| formula | case | functional | remark | E − 0.75 E(perovskite BaTiO3) − 0.25 E(perovskite BaSnO3) [meV per formula unit] |
|---|---|---|---|---|
| a (001) superlattice of perovskite BaTiO3 and BaSnO3 | 3 and 1 cation planes in turn, stress-free | LDA | not checked against measurements | 14.8 |